First-principles data

Ti₅TaRu₄ (P4/mmm, no. 123) by r²SCAN -> volume-normalized absorption cross section of a small nanosphere in water (400–700 nm) 7.7 μm²/μm³, volume-normalized absorption cross section of a small nanosphere in water (700–1350 nm) 4.0 μm²/μm³
SnBi3 (Pmmn) by r2SCAN+rVV10 -> volume-normalized absorption cross section of a small nanosphere in water (400–700 nm) 6.6 μm²/μm³, volume-normalized absorption cross section of a small nanosphere in water (700–1350 nm) 1.8 μm²/μm³